Simulation summary

Formula; Symmetry; System; Method; Remark; net magnetic moment μ [μB/atom]
(010) W2Mo2Co surface; Cm; 9.4 Å thick film; GGA-PBEsol; doubtful; 0.03
Mn3FeIr12; Im-3m; -; GGA-PBEsol; -; 0.51